DFT results

Calculations on AlInS₃ in No. 194 with LDA yield an enthalpy of formation of -0.9 eV per atom. Calculations on FTl in No. 216 with GGA-PBE yield a density of 6.388 g cm⁻³, an average nearest-neighbour interatomic distance of 2.662 Å, a lattice parameter a of 6.147 Å and an average nearest-neighbor distance at the 4-coordinate F site of 2.662 Å. In experiments on FTl (orthorhombic, Pbcm), the density is 8.36 g/cm³. Calculations on Bi₃Sb₅ in No. 160 with PBE0 (remark: doubtful: the step to a band edge, which was taken from another method's bands, may not hold here) yield a calculated lowest direct bandgap of 1.017 eV. With revPBE, we obtain for CrN in No. 139 (under uniaxial strain of -1% in the [001] direction) (remark: doubtful) a near-Fermi-level density of states (DOS, window half-width ≈ 0.4 eV) of 0.515 states/eV per atom. With mBJ, we obtain for In2YAlN4 in P3m1 a calculated bandgap energy of 1.7 eV. Calculations on GePd₃Si₂Ti₃ in No. 189 ((0001)-plane biaxial strain: -3.6%) with GGA-PBE yield a near-Fermi-level density of states (DOS, window half-width ≈ 0.2 eV) of 0.634 states/eV per atom, a total energy per atom referenced to zero strain of 31.91 meV/atom and a half-trace of the in-plane stress tensor (compression negative) of -9.796 GPa. With PBE+D3, we obtain for Na3As-type Li₃P ((0001)-plane biaxial strain: +2%) a total energy per atom referenced to zero strain of 4.494 meV/atom and a half-trace of the in-plane stress tensor (compression negative) of 2.484 GPa. Calculations on NbW3S2Se6 in P3m1 (+3.6% biaxial strain in the (0001) plane, other dimensions held) with r2SCAN+D3(BJ) yield an average nearest-neighbour interatomic distance of 2.535 Å, a smallest first-neighbour distance of selenium of 2.557 Å and a maximum distance from Se to its first-shell neighbors of 2.591 Å. Calculations on Al₃As₄Ga in No. 160 with GGA-PBE yield a cell volume per atom of 24 A^3/atom. With GGA-PBEsol, we obtain for InGa3Sb3As in P3m1 a density of 5.553 g cm⁻³, an average nearest-neighbour interatomic distance of 2.605 Å, a lattice parameter a of 4.305 Å, a c-axis length of 14.24 Å and an average nearest-neighbor distance at the 4-coordinate Sb site of 2.682 Å. Calculations on AgAsO₃ in No. 160 with GGA-PBE yield a conduction-band effective mass of 0.37 m_e. Calculations on a sheet of BiSbI6 with WC yield an enthalpy of formation of -0.7 eV per atom. Calculations on HfMoO₈Ti₂ in No. 21 with LDA (remark: doubtful: it includes the strain energy of another functional's geometry) yield an enthalpy of formation of -3.1 eV per atom. With GGA-PBE, we obtain for FH₆NaO₆Se in No. 146 a hole effective mass (harmonic mean over directions) of 5.657 m_e. Calculations on L12 FeNi₃ in No. 221 (under uniaxial strain of +1.5% in the [111] direction) with GGA-PBEsol yield a net magnetization of 1.2 μ_B/atom. Measurements on unstrained FeNi3 (Cu3Au type, Pm-3m) find a saturation moment per atom of 1.2 μB (ordered, approximate). Calculations on Al₅CuW₂ in No. 123 (under uniaxial strain of -0.8% in the [100] direction) with SevenNet-l3i5 (machine-learned potential) yield a cell volume per atom of 15 A^3/atom.